Computed values

Formula; Space group; Functional; Result
Cs2Ag2MnCl6; #12; r2SCAN+U+rVV10; "Neel temperature 5.3 K; mean field temperature 13 K; Curie Weiss temperature -19 K"
Ni6OF11; Cm; r2SCAN+U; "Neel temperature 54 K; mean field temperature 225 K; Curie Weiss temperature 35 K; magnon bandwidth 76 meV; fastest magnon speed 4.8 km/s; slowest magnon speed 1.6 km/s"
FeH2P2O7 (iron(II) dihydrogen pyrophosphate); #15; r2SCAN+U; "Neel temperature 4.8 K; mean field temperature 7.0 K; Curie Weiss temperature -7.8 K; magnon bandwidth 0.95 meV; fastest magnon speed 0.64 km/s; slowest magnon speed 0.16 km/s"
RbMnAs2O7; #2; r2SCAN+U; "Neel temperature 30 K; mean field temperature 41 K; Curie Weiss temperature 4.6 K; magnon bandwidth 8.3 meV; fastest magnon speed 2.1 km/s; slowest magnon speed 1.2 km/s"